Simulation summary

According to PET-OMat-S (machine-learned potential), the point defect Ni_Zr⁰ in ordered Hf₀.₅Zr₀.₅Ni₂ (F4̄3m, cubic) (24-atom cell, from the pure elements) has a formation energy E_f of -0.35 eV.
At the r2SCAN+SOC level, the point defect V_Zn⁰ in ZnCu₂AgSc₄ (R3̄m, rhombohedral) (32-atom cell, from the pure elements) shows a formation energy E_f of 1.50 eV.